DFT results

| Compound | Space group | Theory | Calculated band-gap energy [eV] |
|---|---|---|---|
| triclinic C26H30N2NiO4P2S4 | P-1 | HSE06 | 3.45 |
| tetragonal Au1 Ba2 O4 Sc1 | P4/mmm | HSE06 | 3.04 |
| orthorhombic N1 O2 Re1 Sr1 | Pmma | HSE06 | 0.00 |
| K2TcBr5Cl | I4mm | HSE06 | 2.61 |